Simulation summary

According to DFT-HSE06, Al3O3(PO4) [R3m, no. 160] has a bulk modulus calculated with the HSE06 hybrid functional of 187 GPa, an elastic shear modulus μ at the HSE06 level of 95 GPa and a Young's modulus calculated with HSE06 of 243 GPa.
At the DFT-HSE06 level, Ti2Co2GeTe [I-42d, no. 122] shows a bulk modulus calculated with the HSE06 hybrid functional of 168 GPa, an elastic shear modulus μ at the HSE06 level of 95 GPa and a Young's modulus calculated with HSE06 of 239 GPa.
At the DFT-HSE06 level, CuAl2PN4 [I-42m, no. 121] shows a bulk modulus calculated with the HSE06 hybrid functional of 219 GPa, an elastic shear modulus μ at the HSE06 level of 119 GPa and a Young's modulus calculated with HSE06 of 303 GPa.
At the DFT-HSE06 level, Al2GeO5 [C2/c] shows a bulk modulus calculated with the HSE06 hybrid functional of 238 GPa, an elastic shear modulus μ at the HSE06 level of 138 GPa and a Young's modulus calculated with HSE06 of 347 GPa.
At the DFT-HSE06 level, Hf2ZrTi2Os5Ir5Al5 [C2, no. 5] shows a bulk modulus calculated with the HSE06 hybrid functional of 255 GPa, an elastic shear modulus μ at the HSE06 level of 154 GPa and a Young's modulus calculated with HSE06 of 384 GPa.
At the DFT-HSE06 level, 3C-SiC [F-43m, no. 216] shows a bulk modulus calculated with the HSE06 hybrid functional of 233 GPa, an elastic shear modulus μ at the HSE06 level of 202 GPa and a Young's modulus calculated with HSE06 of 470 GPa. Experimentally, SiC (F-43m) has a bulk modulus of 224 GPa (β (cubic)), a shear modulus of 168.3 GPa (β, cubic) and a Young's modulus of 400 GPa (β, ceramic).
At the DFT-HSE06 level, Cr2B9P13 [P3m1, no. 156] shows a bulk modulus calculated with the HSE06 hybrid functional of 171 GPa, an elastic shear modulus μ at the HSE06 level of 151 GPa and a Young's modulus calculated with HSE06 of 350 GPa.